DFT results

r²SCAN on HSE06 geometries predicts that a calcium–zirconium defect pair (Ca_Al–Zr_Al) in aluminum nitride (AlN) (charge +1, spin 1/2, about C1 symmetry, nucleus: N with 4 Al at 1.85 to 1.90 Å, 2.76 Å from the atom with the most spin) has an e²Qq/h (¹⁴N) of -0.09 MHz and a Voronoi spin population of the atom of 0.072 electrons.